compound & case & theory & remark & vibrational frequency below which modes carry 50% of the phonon heat flux [THz] & phonon MFP Λ at κ$_{cum}$/κ$_{L}$ = 50% [nm] \\
\hline
3C-carborundum & Sc$_\text{C}$, defect charge +3, off-center Sc resembling an interstitial next to a vacancy, scattering by free carriers excluded, 1e20 defects per cm³, at 300 K within the RTA & r2SCAN + T-matrix and Boltzmann transport & this method missed its lab check on dopants that give free carriers; the defect's scattering is probably a little low; rough, as an atom is too loosely held to be harmonic & 3.5 & 310 \\